DFT results

ZrSi2 (Cmcm), vacancy-mediated Sc diffusion, on Zr's site, paired with a vacancy of Zr, axes c < a < b by PBEsol on r²SCAN geometries (remark: not checked against measurements; activation energies built on it missed their lab check) -> migration barrier (along [100]) 5.19 eV, upper bound on the migration barrier (within the (010) plane) 5.39 eV, upper bound on the migration barrier (in all three dimensions) 5.64 eV, top of the highest hop in which the guest moves (above the lowest guest-vacancy pair) 5.13 eV
WSe2, recoiling Se atom, 2H polytype, bonded to 3 W, 150-atom cell at 0 K, at r2SCAN+rVV10's lattice, kicked about 3° off [10-10], 65° from pointing at a bonded neighbour, on a line that passes 1.5 Å from the W atom 3.9 Å ahead, one trajectory after a recoil of 51.4 eV by r²SCAN molecular dynamics -> distance of the struck atom from its site (at 6.06 fs) 0.67 Å, distance of the struck atom from its site (at 8.12 fs) 0.90 Å, distance of the struck atom from its site (at 12.34 fs) 1.35 Å, distance of the struck atom from its site (at 19.1 fs) 2.01 Å, distance of the struck atom from its site (at 27.01 fs) 2.68 Å, distance of the struck atom from its site (at 41.42 fs) 3.63 Å
reaction of adsorbed MoO2F2 with adsorbed Si to give adsorbed MoO2F and adsorbed SiF on Mo(110) pre-covered with 10.7 Si atoms per nm², 1.12 nm² cell by harmonic transition-state theory on r²SCAN+rVV10//rev-vdW-DF2 (remark: the same calculation in rev-vdW-DF2 missed its lab check on clean surfaces' barriers; the surface itself rearranges; an adsorbed state may be short-lived; may be too fast, as any rise to the separated fragments isn't counted) -> log10 of the forward rate constant in s⁻¹ (200 °C, per site at unit coverages) 7.8, log10 of the forward rate constant in s⁻¹ (300 °C, per site at unit coverages) 8.6, log10 of the forward rate constant in s⁻¹ (400 °C, per site at unit coverages) 9.2
loss of one H atom from adsorbed Ir(CH2CHCH2)3 to the Ir(211) surface, leaving Ir(CH2CHCH2)2(CH2CCH2)* and H*, at a NH precoverage of 7.7 per nm², 1.82 nm² cell by harmonic transition-state theory on RPBE//rev-vdW-DF2 (remark: may be too fast, as any rise to the separated fragments isn't counted; the reactant is unbound in this method, so this means little) -> log10 of the forward rate constant in s⁻¹ (200 °C) 5.2, log10 of the forward rate constant in s⁻¹ (300 °C) 6.5, log10 of the forward rate constant in s⁻¹ (400 °C) 7.4
HfB2 (P6/mmm), Mg interstitial migration by RPBE on r²SCAN geometries (remark: not checked against measurements) -> migration barrier (within the (001) plane) 2.72 eV, migration barrier (in all three dimensions) 3.23 eV, energy of the true interstitial above the lowest form, where it takes a host atom's site 2.24 eV, migration barrier as a true interstitial, never resting on a host atom's site 0.48 eV
bare Ti(0001), ordered monolayer of the carboxylic acid C11H5F17O2 (R-COOH → RCOO* + ½ H2, R = 1H,1H,2H,2H-perfluorodecyl), 3.37 molecules per nm², 1 per cell by BEEF-vdW on rev-vdW-DF2 geometries (remark: not checked against measurements; r2SCAN+rVV10's magnetism here may be an artefact) -> work function of the uncoated surface 4.53 eV
pristine (-111) facet of monoclinic-phase ZrO2, ordered monolayer of the phosphonic acid C12H24F3O3P (R-PO(OH)2 → RPO3H* + H*, R = 12,12,12-trifluorododecyl, H* on a surface anion), 4.51 molecules per nm², 2 per cell by BEEF-vdW on rev-vdW-DF2 geometries (remark: this kind of calculation missed its lab check; such changes were mostly too negative; a proton has passed between the heads, so the equation gives their average form) -> change in work function on coating (the step in the vacuum level, with no band bending) 0.92 eV
Pca2₁ ZrO2 with 3.12% Zn on cation sites, compensated by vacancies on 1.56% of O sites, (111) film at +2% biaxial strain, one quasi-random Zr31ZnO63 cell, uniform polarization reversal with oxygen crossing the cation planes, through Pbcm by HSE06 on r²SCAN+rVV10 geometries (remark: not checked against measurements) -> switching barrier 167.8 meV per formula unit
a-HfO2 with OH at 6.7 per nm², then chlorine-substituted (Cl for OH, 3.3 per nm²), recoil ejection of HfCl from the surface, kick along the outward normal to the group HfCl as a whole with ligands that it shared with its neighbours, which has 5 Hf-O, 1 Hf-Cl and 1 Cl-Hf bonds to the surface and whose Hf lies 3.39 Å below the highest atom, 1.19 nm² cell at 0 K, one trajectory after a recoil of 14.33 eV, the departing fragment being the kicked atoms with any ligands that hung on them, less any that have broken away by r²SCAN molecular dynamics (remark: may be off, as the trajectory didn't conserve energy well; a learned potential made the glass) -> force pulling the departing fragment back (at 14.8 fs) 7.17 eV/Å, force pulling the departing fragment back (at 31.3 fs) 7.24 eV/Å, force pulling the departing fragment back (at 52.3 fs) 4.79 eV/Å, force pulling the departing fragment back (at 77.8 fs) 2.14 eV/Å, force pulling the departing fragment back (at 107.8 fs) 1.33 eV/Å, force pulling the departing fragment back (at 140.8 fs) 0.88 eV/Å
oxygen-vacancy–hydrogen complex near the interface of an amorphous HfO2 film on amorphous InGaZnO4, 6.3 Å into the amorphous InGaZnO4 from interface 1 by hybrid DFT (HSE06) (remark: one site in one model; a metastable level; the glass itself may hold the carrier; the passivant doesn't stay bonded at the defect; includes a wider rearrangement of the stack; its depth differs with its charge; this method missed its lab check) -> transition level above valence band of amorphous InGaZnO4 (+2/+1) 1.66 eV
amorphous In-Ga-Zn oxide (In:Ga:Zn = 1:2:1), O atom (neighbours Ga at 1.82 Å (which has 4 O), Ga at 1.87 Å (4 O), In at 2.27 Å (6 O); 2.66 Å from the defect) at an O vacancy (charge +2; the missing O was bonded to 2 Ga and 1 Zn; nearest metals Ga at 2.5 Å, Zn at 2.7 Å, Ga at 2.7 Å, Ga at 2.9 Å and Ga at 3.1 Å) by DFT (r2SCAN) (remark: not checked against measurements; a learned potential made the glass; without the cell's charged background, about 0.2 eV higher per unit of positive charge; with the core hole its sign may differ) -> initial-state O 1s binding-energy shift (relative to its element's mean in the defect-free film) 0.50 eV, initial-state O 1s binding-energy shift (relative to the same atom without the defect) 0.52 eV
diffusion of the pair of substitutional Ge and a vacancy on Al sites in bulk CsCl-type IrAl by RPBE (remark: not checked against measurements) -> migration barrier 2.31 eV
bare Ta(110) surface, reaction NH3 → NH2* + H* (dissociative adsorption), 1.23 nm² cell by r²SCAN+rVV10 (remark: not checked against measurements) -> adsorption energy before reaction (negative if bound) -1.24 eV, reaction energy (from the separated reactants to the product) -2.78 eV
one additional O atom incorporated in an amorphous ZrB2 matrix, in one cell, at the most stable site, with nearby atoms Zr 2.15, Zr 2.16, Zr 2.16, Zr 2.30, Zr 2.49 Å away, without zero-point energy by RPBE on rescaled r²SCAN geometries (remark: not checked against measurements; a most stable site has a host atom moved to another place, and a lower one may have been missed; a learned potential made the glass) -> solution energy at the most stable site (per atom, from triplet O2 gas) -3.30 eV
wurtzite AlN, complex formed by a C-for-N substitution and a Ge-for-Al substitution, charge +1, spin 1/2, about Cs symmetry, nucleus: N with 4 Al at 1.88 to 1.93 Å, 3.09 Å from the atom with the most spin by hybrid DFT (HSE06) -> principal ¹⁴N hyperfine value (smallest in size) 2.77 MHz, principal ¹⁴N hyperfine value (middle in size) 2.80 MHz, principal ¹⁴N hyperfine value (largest in size) 12.9 MHz, core-polarization part of the isotropic ¹⁴N hyperfine coupling -3.23 MHz
reaction in water in which H2O2, acting with HF, oxidizes the Ge–Si bond of GeH3-SiH3 (a molecular model of SiGe), 3 further explicit waters, etchant at 1 mol/L, its parts already together, multistep oxidation by ωB97M-V/SMD//B3LYP-D4 (remark: this method missed its lab check) -> electronic energy of the reactant complex relative to the separated reactants -16.8 kJ/mol, electronic energy of the intermediate relative to the separated reactants (with the bond whole) 63.6 kJ/mol, electronic energy of the second transition state relative to the separated reactants (Ge-O forms, Ge-Si breaks, O-O breaks and 2 H transfers) 86.3 kJ/mol, electronic energy of the product complex relative to the separated reactants -459.8 kJ/mol